r2SCAN+rVV10 predicts that ScMgB (P-3m1) has a volume per atom of 16.6 Å³/atom.
r2SCAN predicts that Cd3TeSe2 (Imm2) has an E_f of -0.69 eV/atom.
PBEsol predicts that a (331)-oriented MgHfIr2 surface (Fm-3m) has a surface energy of 2.50 J/m².
HSE06 predicts that CuIn2AsS2 (I-4m2) has a computed bandgap energy of 0.64 eV.
r2SCAN gives K2TlGdI6 (C2) a computed bandgap energy of 2.57 eV.
RPBE predicts that the (111) surface of AuCu3-type UGe3 (Pm-3m) has a H adsorption energy (RPBE) of 0.57 eV, a Cl adsorption energy (RPBE) of -1.53 eV and a RPBE adsorption energy of H relative to that of Cl of 2.10 eV.
r2SCAN gives Pd5Sn2 (Ibam) a total magnetic moment per atom of 0.00 μB per atom.
r2SCAN predicts that the (001) surface of VFe3Si2 (C2/m) has a work function Φ of 3.83 eV.